First-principles data

[DFT (r2SCAN)] hafnon (HfSiO4), Cl incorporated on the O sublattice: shortest Cl–Hf bond length, q = -1 = 2.37 Å, chlorine displacement from the lattice site in the -1 charge state = 0.23 Å